First-principles data

| crystal | symmetry | case | theory | remark | result | experiment |
|---|---|---|---|---|---|---|
| interstitial Ti in amorphous HfAl2O5 | - | q = 0, average of the lowest-energy sites of the cells | r2SCAN | a learned potential made the glass; an electronic state is unsure | Bader charge on the Ti atom 1.42 e; total magnetization 1 Bohr magnetons | - |
| reaction Ru(CH3)Cp(CO)2* → Ru(CH2)Cp(CO)2* + H* on Ru(0001) precovered with 6.3 CH3 per nm² | - | surface cell area 1.59 nm² | rev-vdW-DF2 | this method missed its lab check on clean surfaces' barriers; the barrier may be too high, as the path starts above the reactants' lowest state; the layer rearranges into a higher form than its reference, and a lower one may exist; the search may have missed a lower arrangement of the layer | transition-state destabilisation relative to the clean surface, both energies referenced to the gas (positive = less stable) 1.94 eV | - |
| reaction 8 AlH3(N(CH3)3)(g) + 1/2 [RuCl4]2(g) → RuAl6(s) + 2 AlHCl2(g) + 8 N(CH3)3(g) + 11 H2(g) | - | - | r2SCAN+rVV10//rev-vdW-DF2 | this method missed its lab check, putting depositions too far uphill | electronic contribution to the reaction energy -6.68 eV; free energy of reaction, ΔG_r, at 200 °C and a partial pressure of 1 bar for each gas -14.55 eV; free energy of reaction, ΔG_r, at 300 °C and a partial pressure of 1 bar for each gas -16.06 eV; free energy of reaction, ΔG_r, at 400 °C and a partial pressure of 1 bar for each gas -17.59 eV | - |
| sulfur ingress at the (100) face of rhodium | - | 1.7 S atoms/nm² coverage, out of the favoured surface site into the favoured site 2.15 to 4.3 Å below the surface | r2SCAN+rVV10 on rescaled rev-vdW-DF2 geometries | not checked against measurements; the saddle leads to a state with a displaced host atom | overall activation barrier E_a (not ZPE-corrected) 5.04 eV | - |
| amorphous InGaO_x (In/Ga = 2/1) | - | In atom (bonded to 5 O; to 6 O without the defect; 2.50 Å from the defect) at interstitial H (charge -1; as a hydroxyl; nearest metals In at 2.4 Å, In at 2.5 Å, In at 2.5 Å, In at 2.9 Å and Ga at 3.2 Å) | r2SCAN | not checked against measurements; a learned potential made the glass; it may ionize in a larger cell; metals trap two of the electrons, and in HSE06 such forms are almost never as stable as charge +1; includes a lasting rearrangement of the glass; without the cell's charged background, about 0.2 eV higher per unit of positive charge; with the core hole its sign may differ | In 1s binding energy shift in the initial-state approximation, relative to the In mean in the pristine film 0.40 eV; In 1s BE shift (initial state only, same atom, defective minus pristine) 0.29 eV | - |
| HCl adsorbed on Al-terminated D023-ZrAl3(110) | - | - | detailed balance with unit sticking on optB88-vdW//rev-vdW-DF2 | the same calculation in rev-vdW-DF2 missed its lab check on binding energies | log10 of the rate constant for desorption in s⁻¹ at 200 °C 11.0; log10 of the rate constant for desorption in s⁻¹ at 300 °C 11.4; log10 of the rate constant for desorption in s⁻¹ at 400 °C 11.6 | - |
| I atom on hexafluoroacetylacetonate-precovered Ir(111), 1.9 hfac per nm² | - | 1.61 nm² cell, hfac: hexafluoroacetylacetonate | rev-vdW-DF2 | - | Bader net charge Q_ads 0.14 e; change in work function due to adsorption -0.32 eV; upper end of the adsorbate's harmonic vibrational spectrum 131 cm-1 | - |
| hydroxylated hexagonal La2O3(0001) surface at a coverage of 10.0 OH nm⁻² | - | C atom (bonded to 3 H and C) of intact adsorbed acetic acid, 0.83 nm⁻² coverage | r2SCAN on r2SCAN+rVV10 geometries | one of several forms of this termination; the surface is metastable, as it has a lower form; at best metastable, as a reacted form is lower; a bond of the surface opens; a little less sure, as it converged slowly | atoms-in-molecules (AIM) charge on C with the core vacancy present and its charge counted -1.08 e; Bader electron gain ΔN of the adsorbate in response to core ionization (overestimates the transferred charge) 0.18 | - |
| amorphous InZnO_x (In/Zn = 1/5) | - | O atom (of a hydroxyl; neighbours Zn at 1.98 Å (which has 4 O), Zn at 2.01 Å (5 O), Zn at 2.14 Å (5 O); H at 0.968 Å; 0.97 Å from the defect) at interstitial H (charge -1; as a hydroxyl; nearest metals Zn at 2.2 Å, Zn at 2.3 Å, Zn at 2.4 Å, Zn at 2.4 Å and Zn at 2.5 Å) | HSE06 ΔSCF on r2SCAN geometries | a learned potential made the glass; metals trap two of the electrons, and in HSE06 such forms are almost never as stable as charge +1; includes a lasting rearrangement of the glass; without the cell's charged background, about 0.2 eV higher per unit of positive charge | O 1s chemical shift in binding energy, referenced to the average of all O sites in the defect-free film 0.98 eV | - |
| Cu3Al | Pmmn | free-standing 0.49 nm diameter [010] nanowire, with the a axis shorter than b, 8 atoms per repeat, as Al2Cu6, 300 K, current along the wire | r2SCAN | not checked against measurements; magnetic here, unlike the bulk, perhaps spuriously; another spin state competes | ballistic conductance G_b with E_F shifted by -0.2 eV 2.48 G₀; ballistic conductance G_b with E_F shifted by -0.1 eV 2.10 G₀; ballistic conductance G_b with E_F shifted by +0.1 eV 1.78 G₀; ballistic conductance G_b with E_F shifted by +0.2 eV 1.48 G₀ | - |
| the reaction Al(iPr-amd)Cl2* → Al(iPr-amd)Cl* + Cl* on Al-terminated NiAl(100) | - | iPr-amd: N,N'-diisopropylacetamidinate | harmonic transition-state theory on rev-vdW-DF2 | this method missed its lab check on barriers | log10 of the forward rate constant in s⁻¹ at 200 °C 9.5; log10 of the forward rate constant in s⁻¹ at 300 °C 10.1; log10 of the forward rate constant in s⁻¹ at 400 °C 10.6; common logarithm of the rate constant of the back reaction in s⁻¹ per site, at 300 °C and unit coverages 6.3; log10 of the fraction of gas-phase collisions with the surface that lead to reaction at 300 °C 0.0 | - |
| wurtzite ZnO | - | vanadium-on-zinc substitution, charge +1, spin 1, about C3v symmetry, nucleus: O with 4 Zn at 1.96 to 1.98 Å, 3.8 Å from the atom with the most spin, mean of 6 alike | PBEsol on HSE06 geometries | - | ¹⁷O A_iso -2.49 MHz; anisotropic ¹⁷O hyperfine coupling constant b (A∥ = a + 2b) -0.11 MHz; ¹⁷O quadrupolar coupling constant C_Q -0.14 MHz; spin density integrated over the atom's Voronoi cell 0.002 electrons | - |
| GeS2 in non-crystalline form | - | reaction Ge-S + HCl → Ge-Cl + H-S of one molecule with one Ge-S bond, at one typical 2.27 Å bond of the attacked GeS4 unit, leaving S shared by 2 Ge with a bond angle of 82°, transition-state values | r2SCAN+rVV10 | a learned potential made the glass; a higher saddle may lie on the way | attacked-Ge Bader charge 1.40 e; Bader charge of the leaving sulfur -0.37 e; atoms-in-molecules (AIM) net charge of the molecule's chlorine -0.64 e; partial charge (Bader) on the transferred H 0.13 e | - |
| aluminum substituting for gallium near the interface of amorphous Al2O3 on amorphous InGa3Zn2O8 | - | 1.1 Å into the amorphous InGa3Zn2O8 from interface 1, at a site bonded to 4 O, Fermi level at the VBM of amorphous InGa3Zn2O8, against fcc Al and α-Ga | r2SCAN | one site in one model; includes a wider rearrangement of the stack; not converged with the cell's size; not checked against measurements | ΔH_f (q = 0) -2.91 eV | - |
| amorphous phase of In-Ga-Zn-O with 2:3:1 cation stoichiometry | - | O atom (bonded to 1 In and 2 Ga at 1.84 to 2.29 Å), quenched structure 7, no defects | HSE06 on r2SCAN geometries | such values missed their lab check; a learned potential made the glass | ¹⁷O quadrupole coupling constant (C_Q) 5.83 MHz | - |
| ligand-exchange pathway from InF3 + SiCl(CH3)3 to InClF2 + SiF(CH3)3 in the gas phase | - | - | ωB97X-D3(BJ) | - | reacting In-F bond length in reactant 1 1.92 Å; MBO(In–F) for the reacting bond in the first reactant 0.91; q(In) (Hirshfeld, reactant 1) 0.99 e; length of the reacting Si–Cl bond in the second reactant 2.08 Å; Mayer bond order of the reacting Si-Cl bond in the second reactant 1.09; Hirshfeld partial charge on the Si atom of the second reactant 0.39 e | - |
| amorphous phase of In-Ga-Zn-O with 4:1:1 cation stoichiometry | - | Zn atom (bonded to 4 O; 3.85 Å from the defect) at an O vacancy (charge 0; the missing O was bonded to 3 In and 1 Zn; nearest metals In at 1.9 Å, In at 2.2 Å, Zn at 2.5 Å, In at 2.6 Å and Ga at 3.2 Å) | HSE06 on r2SCAN geometries | such values missed their lab check; a learned potential made the glass | ⁶⁷Zn quadrupolar coupling constant C_Q -32.4 MHz | - |
| C1 Ta1 | Fm-3m | yttrium-on-tantalum substitution (Y_Ta) | optB86b-vdW on r2SCAN geometries | not checked against measurements | solution energy of Y relative to bulk Y and bulk Ta 0.49 eV | - |
| Si(100)-2×1 surface saturated with H–Si–Si–NH2 dimers, all oriented the same way within a row | - | O atom (bonded to 2 Si of the surface; O-surface Si 1.63 to 1.71 Å) of reacted RuO4 (split into ORu (on Si) and 3 × O (on Si)), 0.85 nm⁻² coverage | HSE06 ΔSCF on r2SCAN+rVV10 geometries | its lab check passed, but had no case like this; other products may be lower | O 1s BE (vs. E_vac of the adsorbate-free surface, one-point calibration to experiment) 534.92 eV | - |
| Os | P63/mmc | - | RPBE | - | cell length a 2.765 Å; length of lattice vector c 4.361 Å | a = 2.73, c = 4.32 Å (hexagonal) |
| first intermediate in the aqueous cleavage of the Si-O bond of SiF3-OAl(OH)3⁻ (a cluster model of a silicate of Al) by HF with H3O⁺ | - | 3 further explicit waters, etchant at 1 mol/L, its parts already together, associative path; at this point: adduct | ωB97M-V/SMD//B3LYP-D4 | - | Si-O Wiberg bond order (bond to the leaving group) 0.83; intrinsic atomic orbital partial charge on the central silicon atom 2.01 e; IAO partial charge of the leaving oxygen atom -1.09 e | - |
| amorphous phase of In-Ga-Zn-O with 1:4:1 cation stoichiometry | - | O atom (neighbours Ga at 1.83 Å (which has 4 O), Ga at 1.85 Å (4 O), In at 2.24 Å (5 O); 2.34 Å from the defect) at an O vacancy (charge +2; the missing O was bonded to 2 Ga and 1 Zn; nearest metals Ga at 2.1 Å, Ga at 2.4 Å, Ga at 2.8 Å, Ga at 3.0 Å and Zn at 3.2 Å) | LAK ΔSCF on r2SCAN geometries | not checked against measurements; a learned potential made the glass; without the cell's charged background, about 0.2 eV higher per unit of positive charge | O 1s chemical shift in binding energy, referenced to the average of all O sites in the defect-free film 0.57 eV | - |
| rutile (TiO2) | - | vacant titanium site (Vac_Ti), spin-polarized, total moment 1 μB at charge state -1 and 0 μB at charge state -2, not the lowest-energy structure but a metastable one at charge state -2 | HSE06 | one charge is never the lowest (negative U); depends on the cell's size; the host also self-traps holes; such energies were too low in their lab check | vertical emission energy for radiative hole capture at charge state -2 0.15 eV; vertical excitation energy from the VBM to the defect level, initial charge state -1 3.26 eV | - |
| Ni(CH3CH(CH3)NCHCHNC(CH3)CH3)(iPr-dad) adsorbed on Ni/Si-terminated NiSi(010) (axes b < a < c) | - | iPr-dad: 1,4-diisopropyl-1,4-diazabutadiene | rev-vdW-DF2 | this method missed its lab check; some starts fell apart, so it may be short-lived | energy of formation from Ni(s), CH4(g), NH3(g) and H2(g) 12.01 eV | - |
| the reaction (Cp)* → cyclo[CCHCHCHCH]* + H* on Al/Cu-terminated θ-CuAl2(101) | - | - | optB88-vdW//rev-vdW-DF2 | not checked against measurements | ΔE_rxn (species adsorbed separately) 0.26 eV | - |
| argutite (GeO2) | - | fluorine-on-oxygen substitution adjacent to a nitrogen-on-oxygen substitution (F_O–N_O), charge +1, spin 1/2, about C2v symmetry, nucleus: O with 3 Ge at 1.88 to 1.91 Å, 3.18 Å from the atom with the most spin, mean of 2 alike | DD-PBE0 on HSE06 geometries | - | ¹⁷O A_iso 0.45 MHz; anisotropic ¹⁷O hyperfine coupling constant b (A∥ = a + 2b) -0.73 MHz; ¹⁷O quadrupolar coupling constant C_Q 7.90 MHz; spin density integrated over the atom's Voronoi cell 0.003 electrons | - |
| Cl on O's site in amorphous Ga-Zn oxide (Ga:Zn = 1:2) | - | at an O site originally bonded to Ga at 1.85 Å, Zn at 2.01 Å, Zn at 2.01 Å, Zn at 2.10 Å, Fermi level at the conduction band minimum, against ½Cl2 and ½O2 | DD-PBE0 | a learned potential made the glass; not checked against measurements; one site in one model; may include the glass's own relaxation; includes a lasting rearrangement of the glass | charged-state formation energy (q = +1) 2.47 eV | - |
| substitutional Si on the Ga site near the interface of Si3N4 on the polar faces of Al0.25Ga0.75N | - | 1.5 Å into Al0.25Ga0.75N from interface 2, N-face Al0.25Ga0.75N (000-1) / Si3N4, 4-fold N coordination | HSE06 | one site in one model; shallow levels aren't counted | equilibrium defect charge state across the full band gap of Al0.25Ga0.75N 1 e | - |
| zinc-blende InP | F-43m | N on P's site next to P on In's site, charge +1, spin 1/2, about C3v symmetry, nucleus: In with 4 P at 2.55 to 2.56 Å, 4.43 Å from the atom with the most spin, mean of 3 alike | HSE06 | this charge is never the stable one; the isotropic part lacks core polarization | ¹¹⁵In HFC tensor principal value closest to zero -6.97 MHz; intermediate-magnitude principal value of the ¹¹⁵In hyperfine tensor -7.42 MHz; ¹¹⁵In HFC tensor principal value of greatest magnitude -8.03 MHz | - |
| an O vacancy holding one H in amorphous In-Si-Zn oxide (In:Si:Zn = 3:1:2) | - | - | r2SCAN | a learned potential made the glass; not checked against measurements | σ(ΔE) over sites per H for vacancy filling from H2(g), q_empty = 0, q_filled = +1, E_F = E_CBM 0.59 eV; σ(ΔE) over sites per H for vacancy filling from H2(g), q_empty = +2, q_filled = +1, E_F = E_CBM 0.33 eV | - |
| Ga1 In1 O4 Zn1 | P2/m | lithium-on-zinc substitution adjacent to a silicon-on-gallium substitution (Li_Zn–Si_Ga), ordered cations, spin moment of 1 μB in the +1 charge state and 0 μB in the 0 charge state | HISS | - | ΔQ (+1/0) 4.25 amu^½ Å; largest atomic displacement between the +1 and 0 charge states 0.34 Å | - |
| amorphous GaZnO_x (Ga/Zn = 2/1) | - | O atom (bonded to 2 Ga and 1 Zn; 3.92 Å from the defect) at interstitial H (charge -1; as H on metal; nearest metals Zn at 1.7 Å, Zn at 1.7 Å, Ga at 2.5 Å, Ga at 3.1 Å and Ga at 3.3 Å) | r2SCAN | such values missed their lab check; a learned potential made the glass; usually not the lowest form at this charge; includes a lasting rearrangement of the glass | ¹⁷O quadrupole coupling constant (C_Q) 5.57 MHz; quadrupole asymmetry parameter η 0.32 | - |